First-principles data

Within DFT-HSE06, a Ga vacancy with added H near the interface of amorphous Al2O3 on amorphous InGaZnO4 (2.2 Å into the amorphous InGaZnO4 from interface 1) (remark: one site in one model; a metastable level; the glass itself may hold the carrier; the passivant doesn't stay bonded at the defect; includes a wider rearrangement of the stack; an unsure charge correction; this method missed its lab check) is found to have a (+4/+3) charge transition level above the a-InGaZnO4 VBM of 1.97 eV.

Within DFT-HSE06, C_O point defect close to the interface of amorphous SiO2 on amorphous InGaZnO4 (in the amorphous InGaZnO4, 6.7 Å away from interface 2) (remark: one site in one model; a metastable level; the glass itself may hold the carrier; includes a wider rearrangement of the stack; an unsure charge correction; this method missed its lab check) is found to have a (+5/+4) charge transition level above the a-InGaZnO4 VBM of 0.46 eV.

V_O with added H near the a-HfO2/a-InGaZnO4 interface (in the amorphous InGaZnO4, 6.3 Å away from interface 1) was studied in DFT-r2SCAN (remark: one site in one model; one charge is only metastable; the glass itself may hold the carrier; the passivant doesn't stay bonded at the defect; includes a wider rearrangement of the stack; its depth differs with its charge; the same calculation in HSE06 missed its lab check), where its (+3/+1) charge transition level above the a-InGaZnO4 VBM equals 1.53 eV.